DFT results

Mg2Si (space group Pnma), (010) surface, 8.3 Å film / HSE06 (remark: doubtful: it includes the strain energy of another functional's geometry) / E_surf: 0.89 J m-2
Ge₂Pt₅Si₃Ti₅ (space group Imm2, #44) / HSE06 / calculated maximum gap around the Fermi energy: 1.663 eV / calculated HOMO-LUMO energy gap ΔE_HL: 1.663 eV
Ti6Bi2P (space group P-62m), (10-10) surface, 18.8 Å film / PBEsol / work function φ: 4.00 eV
CaPtPdGa₂ intermetallic (space group P4/nmm, #129), neutral antisite gallium on the palladium sublattice, calculated in a cell of 30 atoms / r²SCAN+D3(BJ) / density of states within about 0.4 eV of the Fermi energy: 0.448 states/eV per atom
rock-salt MgSe (space group Fm-3m), Au substituting for Mg, 1 in 16 / PET-OMAD-S (machine-learned potential) / ΔE_sub: 3.68 eV
Cr3Si (space group Pm-3n) / r²SCAN-L / density of states within about 0.4 eV of the Fermi energy: 0.698 states/eV per atom
IrZnGa intermetallic (space group P6̄2m, #189), (101̄0)-oriented surface, 8.2 Å thick film / r2SCAN / E_surf: 1.46 J m-2
Ga₃InSSe₃, neutral antisite gallium on the indium sublattice in a sheet, calculated in a cell of 32 atoms / HSE06 / electron affinity (EA): 3.77 eV
Ag₄In₄SeTe₇ (space group P1, #1) / HSE06 (remark: doubtful: it includes the strain energy of another functional's geometry) / energy of mixing ΔE_mix (reference states: AgInTe₂ and AgInSe₂, both in space group P21): 2.483 meV/atom
calcium silver gallium nitride Ca₂AgGaN (space group P2₁/m, #11), (0 0 1)-oriented surface, 22.1 Å thick film / PBEsol / density of states within about 0.2 eV of the Fermi energy: 0.346 states/eV per atom
lead tin sulfide PbSnS₂ (space group C2/m, #12), neutral sulfur monovacancy (site 3 of 4), pure-element reservoirs, 48-atom supercell / PBEsol / E_form: 2.03 eV
M-type GdO₄Ta (space group C2/c, #15), lutetium substituting for gadolinium, 1 out of 4 / HSE06 (remark: doubtful: it includes the strain energy of another functional's geometry) / ΔE_sub: -0.03 eV